Simulation summary

Within DFT (PBEsol), AlGaAgRu (space group F-43m) is found to have a calculated VBM–CBM gap of 0.00 eV.
TaAl (space group P4/nmm) (on the lattice of WAl) was studied in hybrid DFT (HSE06), where its calculated VBM–CBM gap equals 0.00 eV. As measured, unstrained TaAl (phase not stated) has a band gap of 0 eV (metallic, no gap).
Within rMS-RPBEl, Cs3TeO4F (space group P-43m) (-1.5% biaxial strain in the (111) plane) is found to have a calculated VBM–CBM gap of 3.52 eV.
BiK2CsF6 (space group R3) (at 1.5 GPa) was studied in evGW@r²SCAN, where its calculated VBM–CBM gap equals 8.71 eV.
ZrHf2C (space group C2/m) was studied in DFT (r2SCAN), where its calculated VBM–CBM gap equals 0.00 eV.
Within hybrid DFT (HSE06), Zn2Cd3MgSe6 (space group P3m1) (+2.4% biaxial strain in the (11-20) plane, other dimensions held) is found to have a calculated VBM–CBM gap of 1.61 eV.
CaMg3Bi2N6 (space group P1) was studied in HISS+SOC, where its calculated VBM–CBM gap equals 2.28 eV.
Within HSE12s, chalcopyrite zinc silicon phosphide (space group I-42d) (-3% uniaxial strain along [110], other dimensions held) is found to have a calculated VBM–CBM gap of 1.90 eV. In the lab, unstrained ZnSiP2 (I-42d) shows a band gap of 2.2 eV (approximate value).
ThCa2S4 (space group Cmmm) was studied in PBE0+SOC, where its calculated VBM–CBM gap equals 4.00 eV.
Sn2Ba3S7 (space group I4/mmm) was studied in DFT (PBEsol), where its calculated VBM–CBM gap equals 0.00 eV.
AuLaGe (space group P-6m2) was studied in DFT (LDA), where its calculated VBM–CBM gap equals 0.00 eV.
Sr3Li3P2Sb (space group P-62m) was studied in DD-RSH-CAM, where its calculated VBM–CBM gap equals 1.78 eV.